Calculated properties

CsScCdCl6 (11-20) (space group P312), 6.7 Å film | DFT-LDA | VBM depth below vacuum 7.53 eV